Calculated properties

With transition-state theory on RPBE//r2SCAN+rVV10, we obtain for the reaction O-H* + TiCl4 → O-TiCl3* + HCl (first ligand exchange) on TiN(111), with a full layer of O in the places of the next N, and H on one O in three (0.93 nm² cell) (remark: r2SCAN+rVV10 missed its lab check on barriers; a structure isn't fully relaxed) a log10 of the rate in s⁻¹ per unoccupied site for gas-phase reactant at 1 Torr crossing the barrier at 200 °C of -8.8, a log10 of the rate in s⁻¹ per unoccupied site for gas-phase reactant at 1 Torr crossing the barrier at 300 °C of -7.0 and a log10 of the rate in s⁻¹ per unoccupied site for gas-phase reactant at 1 Torr crossing the barrier at 400 °C of -5.8. Calculations on the etch step (*Ge)GeF3 + H2O(g) → *GeH + GeF3(OH)(g) (H2O breaking the last Ge-Ge back bond; once the site has reacted with 2 F2) on Ge(111) with a single fluorine atom chemisorbed on each first-layer germanium atom (1.25 nm² cell) with transition-state theory on RPBE//r2SCAN+rVV10 (remark: r2SCAN+rVV10 missed its lab check on barriers; a higher saddle may lie on the way; an adsorbed atom starts beneath the surface; other bonds change too) yield a log10 of the forward rate per vacant site (s⁻¹) from the gas at a reactant partial pressure of 1 Torr and 25 °C of -4.5, a log10 of the forward rate per vacant site (s⁻¹) from the gas at a reactant partial pressure of 1 Torr and 250 °C of -1.7 and a log10 of the forward rate per vacant site (s⁻¹) from the gas at a reactant partial pressure of 1 Torr and 600 °C of -0.2. With transition-state theory on rev-vdW-DF2//r2SCAN+rVV10, we obtain for the etch step (*Si)(*SiH)2Si• + CF4(g) → (*Si)(*SiH)2SiF + CF3(g) (the dangling bond taking F from CF4) on Si(110) with a single hydrogen atom chemisorbed on each first-layer silicon atom (1.25 nm² cell) (remark: r2SCAN+rVV10 missed its lab check on barriers; semilocal DFT tends to lower or remove radicals' barriers) a log10 of the forward rate per vacant site (s⁻¹) from the gas at a reactant partial pressure of 1 Torr and 25 °C of -12.3, a log10 of the forward rate per vacant site (s⁻¹) from the gas at a reactant partial pressure of 1 Torr and 250 °C of -5.5, a log10 of the forward rate per vacant site (s⁻¹) from the gas at a reactant partial pressure of 1 Torr and 600 °C of -1.7 and a log base 10 of the per-second reaction rate constant of the adsorbed species at 25 °C of -4.1. Calculations on the reaction Sb(CH3)3(g) → Sb(CH3)2* + CH3* (dissociative adsorption; Sb(CH3)2 goes to the As atom and CH3 to the Ga atom) at two bonded surface atoms (bare Ga and bare As) on unpassivated clean GaAs(110) surface (1.35 nm² cell) with transition-state theory on r2SCAN+rVV10 (remark: this method missed its lab check on barriers; a higher saddle may lie on the way) yield a log10 of the rate in s⁻¹ per unoccupied site for gas-phase reactant at 1 Torr crossing the barrier at 400 °C of -5.3, a log10 of the rate in s⁻¹ per unoccupied site for gas-phase reactant at 1 Torr crossing the barrier at 550 °C of -4.2, a log10 of the rate in s⁻¹ per unoccupied site for gas-phase reactant at 1 Torr crossing the barrier at 700 °C of -3.4, a log10[k(400 °C)/s⁻¹], starting from the adsorbed state of -0.8, a log10[k(550 °C)/s⁻¹], starting from the adsorbed state of 1.7 and a log10[k(700 °C)/s⁻¹], starting from the adsorbed state of 3.4. With transition-state theory on rev-vdW-DF2//r2SCAN+rVV10, we obtain for the reaction O-Ta(NtBu)(NEt2)2* + H2O → O-Ta(NtBu)(NEt2)(OH)* + HNEt2 (co-reactant's ligand exchange; following O-H* + Ta(NtBu)(NEt2)3 → O-Ta(NtBu)(NEt2)2* + HNEt2; the grafted Ta is bonded to one O and two OH of the surface) on (0001) surface of α-Al2O3, hydroxylated with 15.3 bridging OH per nm² (1.37 nm² cell) (remark: r2SCAN+rVV10 missed its lab check on barriers; a higher saddle may lie on the way; a lower path may exist) a log10 of the gas-surface reaction rate per available site (s⁻¹) at a reactant partial pressure of 1 Torr and 100 °C of -6.0, a log10 of the gas-surface reaction rate per available site (s⁻¹) at a reactant partial pressure of 1 Torr and 200 °C of -4.4, a log10 of the gas-surface reaction rate per available site (s⁻¹) at a reactant partial pressure of 1 Torr and 300 °C of -3.3, a log10 of the gas-surface reaction rate per available site (s⁻¹) at a reactant partial pressure of 1 Torr and 400 °C of -2.5, a base-10 log of the elementary-step rate constant, in s⁻¹, from the adsorbed initial state at 100 °C of -4.2 and a base-10 log of the elementary-step rate constant, in s⁻¹, from the adsorbed initial state at 200 °C of -0.7. With transition-state theory on r2SCAN+rVV10, we obtain for the etch step (*GeH)(*Si)2Si(OH) + HCl(g) → (*GeH)(*Si)2SiCl + H2O(g) (HCl replacing OH) on (100) surface of Si0.5Ge0.5 whose dimers each carry OH on silicon and H on germanium, on alternate sides of the row (at the Si that starts bonded to O at 1.66, Si at 2.35, Si at 2.36 and Ge at 2.47 Å, whose 1.66 Å bond breaks, 1.22 nm² cell) (remark: this method missed its lab check on barriers; one random arrangement of the alloy) a log10 of the forward rate per vacant site (s⁻¹) from the gas at a reactant partial pressure of 1 Torr and 25 °C of -5.2, a log10 of the forward rate per vacant site (s⁻¹) from the gas at a reactant partial pressure of 1 Torr and 250 °C of -2.0, a log10 of the forward rate per vacant site (s⁻¹) from the gas at a reactant partial pressure of 1 Torr and 600 °C of -0.2, a log base 10 of the per-second reaction rate constant of the adsorbed species at 25 °C of -2.7, a log base 10 of the per-second reaction rate constant of the adsorbed species at 250 °C of 3.7 and a log base 10 of the per-second reaction rate constant of the adsorbed species at 600 °C of 7.0. Calculations on the reaction Zn-O-H* + GaMe3 → Zn-O-GaMe2* + CH4 (next cycle's ligand exchange; following O-H* + ZnMe2 → O-ZnMe* + CH4 and then O-ZnMe* + H2O → O-Zn(OH)* + CH4; the grafted Zn is bonded to one O and one OH of the surface) on (101) surface of α-cristobalite SiO2 with 4.9 Q³ silanols per nm² (1.63 nm² cell) with transition-state theory on HSE06-D3(BJ)//r2SCAN+rVV10 with a ωB97M-V cluster correction (remark: r2SCAN+rVV10 missed its lab check on barriers; a higher saddle may lie on the way; a lower path may exist) yield a log10 of the gas-surface reaction rate per available site (s⁻¹) at a reactant partial pressure of 1 Torr and 200 °C of -1.7, a log10 of the gas-surface reaction rate per available site (s⁻¹) at a reactant partial pressure of 1 Torr and 300 °C of -1.3, a log10 of the gas-surface reaction rate per available site (s⁻¹) at a reactant partial pressure of 1 Torr and 400 °C of -1.0, a base-10 log of the elementary-step rate constant, in s⁻¹, from the adsorbed initial state at 100 °C of -4.5, a base-10 log of the elementary-step rate constant, in s⁻¹, from the adsorbed initial state at 200 °C of -0.9 and a base-10 log of the elementary-step rate constant, in s⁻¹, from the adsorbed initial state at 300 °C of 1.4. Calculations on the etch step CH2F2(g) → CH2F (on 1 O) + F (on 2 Ga), with the surface's O-Ga formed (CH2F2 breaking its C-F bond) on clean β-Ga2O3(010) surface (1.37 nm² cell) with transition-state theory on rev-vdW-DF2//r2SCAN+rVV10 (remark: not checked against measurements; the surface is metastable, as it has a lower form) yield a log10 of the forward rate per vacant site (s⁻¹) from the gas at a reactant partial pressure of 1 Torr and 25 °C of -7.5, a log10 of the forward rate per vacant site (s⁻¹) from the gas at a reactant partial pressure of 1 Torr and 250 °C of -3.9, a log10 of the forward rate per vacant site (s⁻¹) from the gas at a reactant partial pressure of 1 Torr and 600 °C of -1.7, a log base 10 of the per-second reaction rate constant of the adsorbed species at 25 °C of -5.5, a log base 10 of the per-second reaction rate constant of the adsorbed species at 250 °C of 2.2 and a log base 10 of the per-second reaction rate constant of the adsorbed species at 600 °C of 6.3. With transition-state theory on ωB97M-V//r2SCAN+rVV10, we obtain for the reaction GeH4(g) + NH2* → NH(GeH3)* + H2(g) (exchange with a surface group; the two bonds swap partners) at a surface Ga atom on otherwise clean GaN(10-10) surface (a neighbouring N bears H, 1.32 nm² cell) (remark: not checked against measurements) a log10 of the rate in s⁻¹ per unoccupied site for gas-phase reactant at 1 Torr crossing the barrier at 700 °C of 1.5, a log10 of the rate in s⁻¹ per unoccupied site for gas-phase reactant at 1 Torr crossing the barrier at 900 °C of 1.6, a log10 of the rate in s⁻¹ per unoccupied site for gas-phase reactant at 1 Torr crossing the barrier at 1100 °C of 1.8, a log10(k/s⁻¹) from an intermediate at 700 °C of 7.5, a log10(k/s⁻¹) from an intermediate at 900 °C of 8.4 and a log10(k/s⁻¹) from an intermediate at 1100 °C of 9.1. Calculations on the ligand transfer F* + TiCl4 → Cl* + TiFCl3, which hands Cl to a top Zr atom (originally bonded to 6 F; already with 1 Cl in place of as many F) on β-ZrF4(100) (1.54 nm² cell) with transition-state theory on ωB97M-V//r2SCAN+rVV10 (remark: r2SCAN+rVV10 missed its lab check on barriers; a higher saddle may lie on the way; a lower path may exist; the products lie above the transition state) yield a base-10 logarithm of the forward rate per unoccupied site in s⁻¹, from the gas at 1 Torr, 150 °C of -1.6, a base-10 logarithm of the forward rate per unoccupied site in s⁻¹, from the gas at 1 Torr, 250 °C of -1.2, a base-10 logarithm of the forward rate per unoccupied site in s⁻¹, from the gas at 1 Torr, 350 °C of -0.9, a log10 of the kinetic constant in s⁻¹ for the adsorbed molecule passing over the barrier at 150 °C of 2.0, a log10 of the kinetic constant in s⁻¹ for the adsorbed molecule passing over the barrier at 250 °C of 4.1 and a log10 of the kinetic constant in s⁻¹ for the adsorbed molecule passing over the barrier at 350 °C of 5.4. With transition-state theory on HSE06-D3(BJ)//r2SCAN+rVV10 with a ωB97M-V cluster correction, we obtain for the reaction N-H* + SiH3Cl → N-SiH3* + HCl (first ligand exchange) on (0001)-oriented beta-Si3N4 with surface concentrations of 6.0 NH2/nm2 and 6.0 NH/nm2 (1.50 nm² cell) (remark: r2SCAN+rVV10 missed its lab check on barriers; the products lie above the transition state) a log10 of the gas-surface reaction rate per available site (s⁻¹) at a reactant partial pressure of 1 Torr and 100 °C of 0.0, a log10 of the gas-surface reaction rate per available site (s⁻¹) at a reactant partial pressure of 1 Torr and 200 °C of 0.2, a log10 of the gas-surface reaction rate per available site (s⁻¹) at a reactant partial pressure of 1 Torr and 300 °C of 0.4 and a log10 of the gas-surface reaction rate per available site (s⁻¹) at a reactant partial pressure of 1 Torr and 400 °C of 0.5. With transition-state theory on rev-vdW-DF2//r2SCAN+rVV10, we obtain for the etch step CHF3(g) → CHF2 (on 1 As) + F (on 1 In) (CHF3 breaking its C-F bond) on clean (110) facet of InAs (1.57 nm² cell) (remark: not checked against measurements) a log10 of the forward rate per vacant site (s⁻¹) from the gas at a reactant partial pressure of 1 Torr and 25 °C of -15.5, a log10 of the forward rate per vacant site (s⁻¹) from the gas at a reactant partial pressure of 1 Torr and 250 °C of -8.1, a log10 of the forward rate per vacant site (s⁻¹) from the gas at a reactant partial pressure of 1 Torr and 600 °C of -3.9, a log base 10 of the per-second reaction rate constant of the adsorbed species at 25 °C of -8.6 and a log base 10 of the per-second reaction rate constant of the adsorbed species at 250 °C of 0.1. Calculations on the reaction H(g) + Cl* → HCl(g) (abstraction by a radical) at a surface Si atom on otherwise H-passivated 4H-SiC(0001) (a neighbouring Si bears H, 0.98 nm² cell) with transition-state theory on r2SCAN+rVV10 (remark: this method missed its lab check on barriers) yield a log10 of the rate in s⁻¹ per unoccupied site for gas-phase reactant at 1 Torr crossing the barrier at 1100 °C of 3.9, a log10 of the rate in s⁻¹ per unoccupied site for gas-phase reactant at 1 Torr crossing the barrier at 1350 °C of 4.2 and a log10 of the rate in s⁻¹ per unoccupied site for gas-phase reactant at 1 Torr crossing the barrier at 1600 °C of 4.4. With transition-state theory on ωB97M-V//r2SCAN+rVV10, we obtain for the reaction SiH4(g) → SiH3* + H* (dissociative adsorption; SiH3 goes to the P atom and H to the In atom) at two bonded surface atoms (bare In and bare P) on clean InP(111)A-2×2 (1.80 nm² cell) (remark: r2SCAN+rVV10 missed its lab check on barriers) a log10 of the rate in s⁻¹ per unoccupied site for gas-phase reactant at 1 Torr crossing the barrier at 400 °C of -4.3, a log10 of the rate in s⁻¹ per unoccupied site for gas-phase reactant at 1 Torr crossing the barrier at 550 °C of -2.9, a log10 of the rate in s⁻¹ per unoccupied site for gas-phase reactant at 1 Torr crossing the barrier at 700 °C of -1.9, a log10[k(400 °C)/s⁻¹], starting from the adsorbed state of 2.7 and a log10[k(550 °C)/s⁻¹], starting from the adsorbed state of 4.2. Calculations on the ligand transfer F* + SiI4 → I* + SiFI3, which hands I to a top Hf atom (originally bonded to 6 F) on (100) facet of HfF4 (1.52 nm² cell) with transition-state theory on HSE06-D3(BJ)//r2SCAN+rVV10 (remark: r2SCAN+rVV10 missed its lab check on barriers) yield a base-10 logarithm of the forward rate per unoccupied site in s⁻¹, from the gas at 1 Torr, 150 °C of -3.9, a base-10 logarithm of the forward rate per unoccupied site in s⁻¹, from the gas at 1 Torr, 250 °C of -3.4, a base-10 logarithm of the forward rate per unoccupied site in s⁻¹, from the gas at 1 Torr, 350 °C of -2.9, a log10 of the kinetic constant in s⁻¹ for the adsorbed molecule passing over the barrier at 150 °C of 0.4, a log10 of the kinetic constant in s⁻¹ for the adsorbed molecule passing over the barrier at 250 °C of 2.6 and a log10 of the kinetic constant in s⁻¹ for the adsorbed molecule passing over the barrier at 350 °C of 4.1. With transition-state theory on HSE06-D3(BJ)//r2SCAN+rVV10, we obtain for the reaction C3H8(g) → CH(CH3)2* + H* (dissociative adsorption; CH(CH3)2 goes to the Al atom and H to the N atom) at two bonded surface atoms (bare Al and bare N) on clean AlN(10-10) (1.23 nm² cell) (remark: r2SCAN+rVV10 missed its lab check on barriers) a log10 of the rate in s⁻¹ per unoccupied site for gas-phase reactant at 1 Torr crossing the barrier at 1100 °C of 1.5, a log10 of the rate in s⁻¹ per unoccupied site for gas-phase reactant at 1 Torr crossing the barrier at 1350 °C of 1.7, a log10 of the rate in s⁻¹ per unoccupied site for gas-phase reactant at 1 Torr crossing the barrier at 1600 °C of 1.8, a log10[k(1100 °C)/s⁻¹], starting from the adsorbed state of 9.9, a log10[k(1350 °C)/s⁻¹], starting from the adsorbed state of 10.4 and a log10[k(1600 °C)/s⁻¹], starting from the adsorbed state of 10.7. With transition-state theory on HSE06-D3(BJ)//r2SCAN+rVV10, we obtain for the reaction O-AlEt2* + H2O → O-AlEt(OH)* + C2H6 (co-reactant's ligand exchange; following O-H* + AlEt3 → O-AlEt2* + C2H6; the grafted Al is bonded to two O of the surface) on hydroxylated monoclinic HfO2(001), with 7.6 bridging OH per nm² (1.06 nm² cell) (remark: r2SCAN+rVV10 missed its lab check on barriers; the barrier may be largely the molecule's release from another site) a log10 of the gas-surface reaction rate per available site (s⁻¹) at a reactant partial pressure of 1 Torr and 200 °C of 3.0, a log10 of the gas-surface reaction rate per available site (s⁻¹) at a reactant partial pressure of 1 Torr and 300 °C of 2.7, a log10 of the gas-surface reaction rate per available site (s⁻¹) at a reactant partial pressure of 1 Torr and 400 °C of 2.5, a base-10 log of the elementary-step rate constant, in s⁻¹, from the adsorbed initial state at 100 °C of 2.5, a base-10 log of the elementary-step rate constant, in s⁻¹, from the adsorbed initial state at 200 °C of 4.4 and a base-10 log of the elementary-step rate constant, in s⁻¹, from the adsorbed initial state at 300 °C of 5.6. Calculations on the reaction H2O → OH* + H* (dissociative adsorption) on bare anatase TiO2(101) (1.16 nm² cell) with transition-state theory on rev-vdW-DF2//r2SCAN+rVV10 (remark: r2SCAN+rVV10 missed its lab check on barriers) yield a log10 of the gas-surface reaction rate per available site (s⁻¹) at a reactant partial pressure of 1 Torr and 400 °C of 4.9, a base-10 log of the elementary-step rate constant, in s⁻¹, from the adsorbed initial state at 100 °C of 6.2, a base-10 log of the elementary-step rate constant, in s⁻¹, from the adsorbed initial state at 200 °C of 7.5, a base-10 log of the elementary-step rate constant, in s⁻¹, from the adsorbed initial state at 300 °C of 8.3 and a base-10 log of the elementary-step rate constant, in s⁻¹, from the adsorbed initial state at 400 °C of 8.8. Calculations on the reaction H2Se(g) → SeH* + H* (dissociative adsorption; SeH goes to the Ga atom and H to the P atom) at two bonded surface atoms (bare Ga and bare P) on pristine (110) facet of GaP (1.25 nm² cell) with transition-state theory on r2SCAN+rVV10 (remark: this method missed its lab check on barriers) yield a log10 of the gas-surface reaction rate per available site (s⁻¹) at a reactant partial pressure of 1 Torr and 400 °C of 4.4, a log10 of the gas-surface reaction rate per available site (s⁻¹) at a reactant partial pressure of 1 Torr and 550 °C of 4.1, a log10 of the gas-surface reaction rate per available site (s⁻¹) at a reactant partial pressure of 1 Torr and 700 °C of 3.9, a base-10 log of the elementary-step rate constant, in s⁻¹, from the adsorbed initial state at 400 °C of 8.4, a base-10 log of the elementary-step rate constant, in s⁻¹, from the adsorbed initial state at 550 °C of 9.3 and a base-10 log of the elementary-step rate constant, in s⁻¹, from the adsorbed initial state at 700 °C of 10.0. With transition-state theory on RPBE//r2SCAN+rVV10, we obtain for the reaction Si2H6(g) → SiH3* + SiH3* (dissociative adsorption; SiH3 goes to the Ge atom and SiH3 to the Ga atom) at the two atoms of one dimer (bare Ge and bare Ga) on otherwise H-passivated Ge(001)-2×1 surface (2.56 nm² cell) (remark: r2SCAN+rVV10 missed its lab check on barriers) a log10 of the rate in s⁻¹ per unoccupied site for gas-phase reactant at 1 Torr crossing the barrier at 300 °C of -6.0, a log10 of the rate in s⁻¹ per unoccupied site for gas-phase reactant at 1 Torr crossing the barrier at 400 °C of -4.7 and a log10 of the rate in s⁻¹ per unoccupied site for gas-phase reactant at 1 Torr crossing the barrier at 500 °C of -3.8. Calculations on the reaction Ga(CH3)3(g) + H* → Ga(CH3)2* + CH4(g) (exchange with a surface group; the two bonds swap partners) at a surface Sn atom next to Ge on H-covered Ge(001)-2×1 (2.56 nm² cell) with transition-state theory on r2SCAN+rVV10 (remark: not checked against measurements) yield a log10 of the rate in s⁻¹ per unoccupied site for gas-phase reactant at 1 Torr crossing the barrier at 300 °C of -2.3, a log10 of the rate in s⁻¹ per unoccupied site for gas-phase reactant at 1 Torr crossing the barrier at 400 °C of -1.9, a log10 of the rate in s⁻¹ per unoccupied site for gas-phase reactant at 1 Torr crossing the barrier at 500 °C of -1.6, a log10[k(300 °C)/s⁻¹], starting from the adsorbed state of 5.7, a log10[k(400 °C)/s⁻¹], starting from the adsorbed state of 6.7 and a log10[k(500 °C)/s⁻¹], starting from the adsorbed state of 7.4.